Computed values

Task: estimate the r2SCAN+rVV10 result for a wurtzite Al0.67Sc0.33N(0001) film sandwiched between two Mo(110) electrodes under short-circuit boundary conditions (8 cation planes thick, ordered alloy with zigzag chains of the rarer cation, at -2% biaxial strain, bcc Mo strained to fit the film, abrupt single-domain model) (remark: not checked against measurements; the electrode is strained by up to 6.3%).
Answer: E⊥ in the film (normal to the film plane, negative if opposing P) 3.6 MV/cm

Task: estimate the r2SCAN+rVV10 result for a shorted metal-ferroelectric-metal structure of Pca2_1 Hf0.5Zr0.5O2(001) with Mo(110) as top and bottom electrodes (8 cation layers, chemically ordered alloy, body-centered cubic Mo strained into lattice match with the film, sharp-interface monodomain model, P relative to Fm-3m fluorite, top-interface O excess of 1/6 per terminating cation, polarized from top to bottom) (remark: not checked against measurements).
Answer: E⊥ in the film (normal to the film plane, negative if opposing P) 1.2 MV/cm